Computed values

## bare RuAl(110), N atom (bonded to N, and to Ru of the surface) of intact adsorbed N2O, coverage 1.00 per nm²
RPBE ΔSCF on r2SCAN+rVV10 geometries results
remark: not checked against measurements; at best metastable, as a reacted form is lower
shift in the nitrogen 1s binding energy with respect to nitrogen bonded to nitrogen in gaseous N2O, once the adsorbate-free surface's work function is added: -6.06 eV

## a 2-atom Ag cluster on bare α-Al2O3(0001), lowest heaped or upright form
r2SCAN+rVV10 results
min. d(Ag–Ag), intracluster: 2.53 Å
closest contact with a surface O atom: 2.50 Å
net Bader charge of the cluster: -0.03 e
m_s of the cluster (Hirshfeld, net): 0.0 μB
adhesion energy relative to the free cluster frozen in its supported geometry (positive = bound): 1.14 eV

## beryllium telluride BeTe (F-43m), shifted (110) antiphase boundary, after sliding sideways from the ideal structure
r2SCAN meta-GGA results
remark: not checked against measurements
planar fault energy: 551 mJ/m²

## native oxide of molybdenum, modeled as amorphous MoO3 with 4.1 OH per nm², reaction HfCpCl3 → Hf(C5H5)Cl2* + Cl* (HfCpCl3 = trichloro(cyclopentadienyl)hafnium), 1.46 nm² cell
r2SCAN+rVV10 results
remark: not checked against measurements; one patch of a glass that a learned potential made
energy change of reaction from isolated reactants to adsorbed products: -1.01 eV